1. triclinic ZrSnGeSiO8 in P-1, no. 2: DFT-r2SCAN formation energy from the elements -2.47 eV/atom
2. hexagonal ScAu3 in P63/mmc, no. 194, neutral Au-on-Sc antisite defect (AuSc), 24-atom supercell: DFT-PBE electronic density of states near the Fermi level (within about 0.4 eV) 0.483 states/eV per atom
3. rhombohedral Mg2TiGeO6 in R3, no. 146, substitutional Ga impurity at the Ge site (GaGe), 1/4 substitution: DFT-PBE cell spin magnetic moment 0.932 μ_B, largest atomic spin magnetic moment 0.082 μ_B
4. Ga3Al2AsSb4 in Imm2, (100) surface, 4.3 Å film: DFT-HSE06 EA 3.85 eV
5. tetragonal SiGe5 in I-4m2, no. 119, neutral Ge-on-Si antisite defect (GeSi), supercell of 30 atoms, under germanium-rich conditions: DFT-PBE (remark: doubtful: it includes the strain energy of another functional's geometry) defect formation enthalpy ΔH_f 0.13 eV
6. monoclinic Cs2Te3 in Cc, no. 9, neutral Te vacancy defect (VTe) (7-fold site), 30-atom supercell: HSE06@PBE computed width of the largest electronic gap close to E_F 1.018 eV, computed energy separation between the highest filled and lowest empty states 1.018 eV
7. trigonal InGaSb2 in P3m1, no. 156: PBE+D4 V/N 32.1 Å³ per atom
8. Al4As2PSb in Cm: DFT-PBE mass density 3.497 g cm⁻³, avg. NN distance r_NN 2.458 Å, unit-cell edge length a 13.60 Å, b-axis length 4.101 Å, c-axis lattice parameter 7.101 Å, conventional unit-cell parameter β 100.0 deg
9. monoclinic Ga7AlP6Sb2 in Pm, no. 6, neutral Ga-on-Sb antisite defect (GaSb) (next to 2 Al and 2 Ga), 32-atom supercell: DFT-PBEsol mean outward relaxation of the nearest neighbours around the defect -0.155 Å, max. displacement of host atoms 0.213 Å
10. (100) tetragonal HfCoNiSi2 surface in I-4m2, no. 119, film 7.4 angstroms in thickness: DFT-PBE vacuum work function 4.43 eV
11. rhombohedral MnS in R-3m, no. 166, substitutional Se impurity at the S site (SeS), 1/14 substitution: DFT-r2SCAN cell spin magnetic moment 0.000 μ_B, largest atomic spin magnetic moment 4.171 μ_B
12. alpha-Si3N4 in P31c, no. 159, neutral Si vacancy defect (VSi) (site 2 of 2), 28-atom supercell: DFT-PBEsol mean outward relaxation of the nearest neighbours around the defect 0.119 Å, max. displacement of host atoms 0.278 Å
13. (100) tetragonal ScAuGe surface in P4/nmm, no. 129, film 4.8 angstroms in thickness: DFT-PBE avg. NN distance r_NN 2.695 Å, slab thickness between the outermost nuclei 3.356 Å, minimum nearest-neighbour distance 2.610 Å
14. (010) monoclinic InGa2AlP4 surface in Cm, no. 8, film 9.9 angstroms in thickness: DFT-PBE ionization energy 5.40 eV
15. tetragonal Na4MnN2S in P4/mmm, no. 123: DFT (LDA) electronic density of states near the Fermi level (within about 0.4 eV) 0.319 states/eV per atom
16. orthorhombic Ga3AlPAs3 in Amm2, no. 38, neutral As self-interstitial (As_i), 32-atom supercell: PW91 (remark: doubtful) cell spin magnetic moment 0.329 μ_B, largest atomic spin magnetic moment 0.045 μ_B
17. orthorhombic WMoO6 in Pmc21, no. 26, nanosheet, 2-layer stack: rev-vdW-DF2 energy of cleavage 0.32 J/m^2
18. (10-10) hexagonal diamond Sn surface in P63/mmc, no. 194, 8.0 Å thick hydrogen-passivated film: DFT-PBEsol slab thickness between the outermost non-H nuclei 5.209 Å, minimum interatomic distance excluding H atoms 2.808 Å
19. Sn4Ge4Se7Te in Pm, neutral Te-on-Ge antisite (site 2 of 4), 32-atom cell: HSE06@PBE computed width of the largest electronic gap close to E_F 0.535 eV, computed energy separation between the highest filled and lowest empty states 0.535 eV
20. L12 FeNi3 in Pm-3m, no. 221: DFT (LDA) electronic density of states near the Fermi level (within about 0.4 eV) 0.903 states/eV per atom, spin polarization around the Fermi energy -55.99 %, largest atomic spin magnetic moment 2.822 μ_B; vs experimental value: ordered moment = 3.1 μB (single crystal, for Fe, 300 K, atomically ordered, neutron scattering)
21. (110) orthorhombic ScTaGe4 surface in F222, no. 22, film 8.8 angstroms in thickness: DFT-PBEsol specific surface energy 1.60 J/m^2
22. orthorhombic RuNiGe2 in Pmn21, no. 31: SevenNet-l3i5 (machine-learned potential) formation energy from the elements -0.32 eV/atom
23. (110) cubic CdTe surface in F-43m, no. 216, film 13.8 angstroms in thickness: DFT-PBE (remark: doubtful: it includes the strain energy of another functional's geometry) specific surface energy 0.19 J/m^2
24. (11-20) trigonal PdTeSe surface in P3m1, no. 156, film 5.8 angstroms in thickness: DFT-PBE electronic density of states near the Fermi level (within about 0.2 eV) 0.282 states/eV per atom
25. (010) orthorhombic WNbO4 surface in Cmmm, no. 65, film 14.1 angstroms in thickness: optB88-vdW electronic density of states near the Fermi level (within about 0.2 eV) 0.464 states/eV per atom
26. rhombohedral Bi2Te2Se in R3m, no. 160, nanosheet, layer number N = 1: PBE+D3(BJ) avg. NN distance r_NN 3.018 Å, thickness d from the bottommost to the topmost atom 7.449 Å, unit-cell edge length a 4.274 Å
27. LiZrNbCu in Pmm2: MACE-MPA-0 (machine-learned potential) Hill shear modulus 24.94 GPa, Young's modulus (Voigt–Reuss–Hill average) 68.29 GPa
28. cubic Eu4Cl5F3 in P-43m, no. 215: DFT-PBE total magnetic moment per atom 2.33 Bohr magnetons per atom
29. triclinic Sb4Se3Te3 in P-1, no. 2, nanosheet, layer number N = 1: PBE+D3(BJ) EA 4.68 eV
30. orthorhombic TaNb2WO8 in Cmm2, no. 35: DFT-PBE electronic density of states near the Fermi level (within about 0.4 eV) 0.410 states/eV per atom
31. FeNi2GaN in P4/mmm: DFT-PBE (remark: doubtful) energy of mixing ΔE_mix (reference states: Fe3GaN and Ni3GaN, both in space group Pm-3m) -35.61 meV atom⁻¹
32. (11-20) hexagonal BaSi2 surface in P6/mmm, no. 191, film 8.2 angstroms in thickness: DFT-PBE electronic density of states near the Fermi level (within about 0.2 eV) 0.383 states/eV per atom